Simulation summary

Ga5P2As3 (space group Cm), at 6 GPa | r2SCAN | lowest optical phonon at the zone centre (negative if imaginary) 72.50 cm⁻¹
cubic KTaF6 (space group Fm-3m, cubic), at the lattice parameters of TlTaF6 | SCAN | calculated band gap 7.17 eV
ZnSe (space group Fm-3m), +3% biaxial strain in the (001) plane, other dimensions held | mBEEF | density of states within about 0.2 eV of the Fermi level 0.312 states/eV per atom | mean Fermi velocity 3.693 10⁵ m/s | energy relative to the unstrained cell 25.19 meV/atom | mean in-plane stress, positive in tension 5.398 GPa
Mg4RhAg (space group P4/mmm), at 4.5 GPa | HISS+SOC | density of states within about 0.2 eV of the Fermi level 0.213 states/eV per atom
cassiterite (SnO2) | RS-DDH | calculated smallest direct gap 3.212 eV; vs experiment: band gap = 3.5 eV (n-type electrode)
cubic HfNbF6 (space group Fm-3m, cubic) | r2SCAN (remark: doubtful: a missing or small moment may come from starting with too little spin, or none) | volume 17.9 Å³/atom
ZnAl2SiP4 (space group I-42m) | HSE06 | calculated band gap 2.16 eV
trigonal TiMo3Si2C6 (space group P3m1, trigonal), uniaxially strained by -0.75% along [0001] | r2SCAN | volume 12.0 Å³/atom
trigonal VWSe2Te2 (space group P3m1, trigonal) | MS-PBEl | largest spin moment on one atom 1.081 μB
AlAsO4 (space group P3121) | r2SCAN+D4 | static dielectric constant 5.0
Ag2CdSiSSe3 (space group Cm), -1% biaxial strain in the (001) plane | HSE06 | longest distance from Ag to its first shell of neighbours 2.668 Å | strain normal to the (001) plane 1.271 %
tetragonal ordered HgSn0.5Ge0.5As2 (space group I-4, tetragonal) | HSE06 | volume 26.9 Å³/atom
hexagonal Sc2SbBi (space group P63/mmc, hexagonal) | HSE06 | volume 26.3 Å³/atom
tetragonal CaIn3Al (space group I4mm, tetragonal), external pressure of 2 GPa | PBEsol+D3(BJ) | calculated band gap 0.00 eV
monoclinic Sr2CaZr3N6 (space group C2/m, monoclinic) | r2SCAN (remark: doubtful) | mean electron effective mass 0.29 m_e
tetragonal CoAgNi4Ga2 (space group I4/mmm, tetragonal) | r2SCAN | net magnetic moment 0.28 μB/atom